1. isolated (0001)-oriented La2O3 film with 6 cation layers, taken from the hexagonal P-3m1 structure, indexed on a 3.9 × 3.9 × 6.1 Å cell, 2×2 cell, bare, doped with 1 Si for La and 1 N for O per 53 Å² cell, dopants in the outermost cation layer: LDA on r2SCAN+rVV10 geometries (remark: not checked against measurements; includes a lasting rearrangement of the host) solution energy (taking up α-cristobalite and NH3 and giving off hexagonal La2O3 and H2O) 1.611 eV per Si, doping-induced change in the vacuum level difference (dopant-side surface minus opposite surface) -0.45 eV